DFT results

LiCrHfO4 (space group Imma)
functional: HSE06
calculated smallest direct band-gap energy Eg,dir: 4.85 eV

YAsTe (space group Pnma, No. 62)
functional: HSE06
calculated smallest direct band-gap energy Eg,dir: 0.59 eV

LiHF₂ (space group R3̄m, No. 166)
functional: HSE06
calculated smallest direct band-gap energy Eg,dir: 10.58 eV
theoretical density: 2.24 g/cm^3
energy relative to competing phases: -21 meV/atom
experiment: density 2.22 g/cm³

NaB₃O₅ (space group C2, No. 5)
functional: PBE
calculated smallest direct band-gap energy Eg,dir: 5.55 eV

Ba₂GeAs₂ (space group P2₁/c, No. 14)
functional: HSE06
calculated smallest direct band-gap energy Eg,dir: 1.18 eV

CsLuO₂ (space group P4/nmm, No. 129)
functional: PBE
calculated smallest direct band-gap energy Eg,dir: 2.80 eV

Sr₂PBr (space group R3̄m, No. 166)
functional: HSEsol
calculated smallest direct band-gap energy Eg,dir: 2.29 eV
theoretical density: 3.85 g/cm^3
energy relative to competing phases: -51 meV/atom

Ca₃Al₂O₆ (space group R3̄c, No. 167)
functional: r²SCANh
calculated smallest direct band-gap energy Eg,dir: 6.43 eV
theoretical density: 3.72 g/cm^3
experiment: Ca3Al2O6 (Pa-3): density 3.03 g/cm³